Calculated properties

Calculations on randomly distributed F_W substitutional defects in W in No. 229 (6.0 per 100 lattice sites, atoms at rest, averaged over directions) with LDA + Kubo-Greenwood on PBEsol geometries (remark: spin-orbit coupling, which is left out, would probably raise it; many defects may have changed form on relaxing) yield an electrical resistivity in the T → 0 limit of 67.0 μΩ cm and a ratio of residual resistivity ρ$_{0}$ to defect content of 11 μΩ cm per % of sites.
With LDA + Kubo-Greenwood on PBEsol geometries, we obtain for randomly distributed Zn_Si substitutional defects in NiSi in No. 62 (12.0 per 100 lattice sites, or 24% of the Si sites, atoms at rest, averaged over directions) (remark: a cell changed shape, which a film might not allow) an electrical resistivity in the T → 0 limit of 41.2 μΩ cm and a ratio of residual resistivity ρ$_{0}$ to defect content of 3.4 μΩ cm per % of sites.